Simulation summary

* ZnO(101̄0) (wurtzite), fluorinated, 11.9 F per square nanometre, surface Zn atom (bonded to 2 O and 3 F; 2.5 Å below the adsorbate-free surface's top heavy atom) beside reacted InMe3 (split into C2H6In (on F and O) and CH3 (on Zn)), adsorbed at an areal density of 0.75/nm²: PBEsol ΔSCF on r2SCAN+rVV10 geometries (remark: its lab check passed, but had no case like this; the surface is metastable, as it has a lower form; its calibration, in a metal, may not carry over; other products may be lower) core-level Zn 2p3/2 binding energy (from the vacuum level of the adsorbate-free surface, calibrated to one measured line) 1028.14 eV